Q: What does r²SCAN+D3(BJ) give for a Br dopant on a Se site (site 1 of 5) in Sn3GeS3Se5 (Pm) (1 in 10)?
A: The calculated largest energy gap near the Fermi level is 0.616 eV and the calculated highest occupied to lowest unoccupied eigenvalue gap is 0.000 eV.

Q: What does r²SCAN+D3(BJ) give for a N dopant on a S site in TiPtSTe3 (P3m1) (1 in 4)?
A: The substitution energy is 1.0 eV.

Task: estimate the PBEsol result for Na2TlAs (010) (P21/m) (4.5 Å film).
Answer: EA 2.3 eV

Task: estimate the PBEsol result for Nb3PdS6 (11-20) (R-3) (8.7 Å film).
Answer: surface formation energy 0.5 J/m²